Calculated properties

According to HSE06+D3, SbBrCl₂ [Pnma, orthorhombic] has a highest Γ-point phonon frequency without LO–TO splitting (HSE06) of 351 cm⁻¹, a HSE06 IR intensity ratio I_max/ΣI of 38 %, a HSE06 I_IR of the most intense line of 247 km/mol per formula unit, a volume-normalized sum of all IR mode intensities calculated with HSE06 of 5.50 km/mol per Å³ and a HSE06 frequency of the most intense IR mode of 288 cm⁻¹.
According to DFT (PBEsol), Zr₂Rh₂GeTe [P4̄m2, tetragonal] has a mass per unit volume of 8.37 g/cm^3 and an energy relative to the most stable decomposition products of 31 meV per atom.
At the r2SCAN meta-GGA level, ScZrFe₄ [F4̄3m, cubic] shows a formation enthalpy of -0.21 eV per atom.
At the r2SCAN meta-GGA level, Hf2Nb3Cu2 [I4/mmm] shows a calculated E_gap of 0.00 eV.
According to r2SCAN meta-GGA, the (310) surface of CaGaTiN₃ [Cc, monoclinic] (remark: may be polar) has a surface energy per unit area of 1.74 J m-2.
According to HSE06 hybrid DFT, Ag₂InAlO₄ [P3̄m1, trigonal] has a calculated E_gap of 2.08 eV.
At the r2SCAN meta-GGA level, Zr2TiO3 [P-62m] shows a mass per unit volume of 6.33 g/cm^3, a cohesion energy of 6.93 eV per atom and a Fermi-level density of states of 0.041 per eV per atom.
At the r2SCAN meta-GGA level, Na₂ZnTiS₄ [I4̄, tetragonal] shows a net magnetization of 0.00 μB/atom.